Calculated properties

At the r2SCAN+rVV10 level, Ag2MgAsSe4 (space group I-4) shows a resistivity–mean free path product along the worst axis of 128 ×10⁻¹⁶ Ω m².

At the r2SCAN meta-GGA level, AgSn5As4 (space group I4/mmm) shows an unscreened free-electron (Drude) plasma energy of 7.07 eV, a smallest principal value of unscreened ħω_p of 4.39 eV, a lowest plasmon frequency of 15.39 eV, a −ε1/ε2 at 633 nm of 0.53, a total solar absorptance of an opaque surface of 23 % and a VLT (10 nm film) of 11 %.